DFT results

formula, space group, functional, remark, result
Ti2TaAl5, Pmmm, HSE06, without LO-TO splitting, maximum zone-center phonon frequency (no LO-TO splitting) 358 cm⁻¹
francium scandium sulfide FrScS2, No. 194, r2SCAN, -, E_form -1.94 eV atom⁻¹